crystal	symmetry	case	method	remark	result
Al2Fe3	Fdd2, No. 43	-	OFR2	doubtful: the average over energy may be far from the value at the Fermi level itself, and can even change the other way	density of states within about 0.2 eV of the Fermi level 0.647 states/eV per atom
TaNbCo4	P-3m1	-	r2SCAN	-	formation energy -0.10 eV per atom
Cr4Ta5	I4/mmm, No. 139	(110) biaxial strain, ε = -3%	r2SCAN	doubtful	energy relative to the unstrained cell 28.66 meV/atom
AlCo3Sc2	P6_3/mmc, No. 194	in the Sc2Co3In lattice	PBEsol	-	net magnetic moment 0.32 μB per atom
AlZn2La4	R-3m, No. 166	-	r2SCAN	-	bulk modulus 38 GPa
Ba2FePbO6	Fm-3m	-	HSE06	not the ground state	density of states within about 0.2 eV of the Fermi level 0.093 states/eV per atom; spin polarisation near the Fermi level 100 %; largest spin moment on one atom 3.658 μB
Ti2V2O7	Fd-3m, No. 227	-	LDA	-	largest spin moment on one atom 1.879 μB
CsNbS2	P-6m2	-	HSE06	-	elastic constant C33 179.6 GPa; elastic constant C44 38.39 GPa; Poisson's ratio (Hill average) 0.237; longitudinal speed of sound in a polycrystal 5.038 km/s; transverse speed of sound in a polycrystal 2.957 km/s; elastic Debye temperature 347.5 K
Ti4Y3GdO12	Pm, No. 6	-	PBEsol	not the ground state	net magnetic moment 0.49 μB per atom
RuBi2O6	C2/m	+1.6% biaxial strain in the (100) plane	r2SCAN	-	longest distance from Bi to its first shell of neighbours 2.729 Å; strain normal to the (100) plane -1.936 %
ZrTe3Se	Ama2, No. 40	-	HSE06	-	volume 30.1 Å³ per atom
AlLiAuSc	F-43m, No. 216	-	PBEsol	without LO-TO splitting	highest zone-center phonon frequency 380 cm⁻¹
Cu2AgS2O10	C2/m, No. 12	uniaxial strain ε = -1% along [010]	PBEsol	-	reflectance at 589 nm 10.89 %; refractive index at 589 nm 1.041; extinction coefficient at 589 nm 0.712; refractive index at 193 nm 2.064; extinction coefficient at 193 nm 0.192
CH4N2Se	P4/nmm, No. 129	pressurized to 1 GPa	GLLB-SC	-	hole mass (harmonic mean over directions) 1.856 m_e
Mn2Co3Pt2Ni	I-4m2	-	HSE06	-	calculated band gap 0.00 eV
C16H11BrO	P1, No. 1	-	PBE0-1/3	-	calculated smallest direct gap 4.314 eV